BiRuO3 [R3c] by PBEsol => density of states within about 0.2 eV of the Fermi level 0.660 states/eV per atom
RuNiGe4 [R-3m], biaxially strained by +3% in the (11-20) plane, cell otherwise fixed by PBEsol => density of states within about 0.2 eV of the Fermi level 0.537 states/eV per atom, energy relative to the unstrained cell 23.06 meV/atom, mean in-plane stress, positive in tension 7.504 GPa
β-FeB [Pnma] by PBEsol => density of states within about 0.2 eV of the Fermi level 0.838 states/eV per atom
La2Ni2In [P4/mbm], +1.12% shear strain between [100] and [001] by PBE => density of states within about 0.2 eV of the Fermi level 0.744 states/eV per atom, energy relative to the unstrained cell 0.287 meV/atom, shear stress 0.365 GPa
Hf2Mo2CN3 [R-3m] by r2SCAN => density of states within about 0.2 eV of the Fermi level 0.436 states/eV per atom
mitrofanovite Pt3Te4, (0001)-plane biaxial strain: +1% by r2SCAN+rVV10 => density of states within about 0.2 eV of the Fermi level 0.311 states/eV per atom, energy relative to the unstrained cell 2.591 meV/atom, mean in-plane stress, positive in tension 1.777 GPa
NiAgCu2In2 [P-6m2] by PBEsol => density of states within about 0.2 eV of the Fermi level 0.331 states/eV per atom
VSi [Cmmm] by AM05 => density of states within about 0.2 eV of the Fermi level 0.725 states/eV per atom